DFT results

| crystal | symmetry | case | theory | result |
|---|---|---|---|---|
| Al$_7$BN$_8$ | Cm, No. 8 | interstitial Mo atom (Mo$_{i}$), an ordered alloy | r2SCAN | Bader charge of the Mo atom (defect charge -2) 0.97 e; Bader charge of the Mo atom (defect charge -3) 0.78 e |
| GaAlSb$_2$ | P$\bar{4}$m2, No. 115 | Mo incorporated on the Al sublattice (MoAl), an ordered alloy | r2SCAN+rVV10 | Bader charge of the Mo atom (defect charge +1) 0.59 e; Bader charge of the Mo atom (defect charge -1) 0.40 e |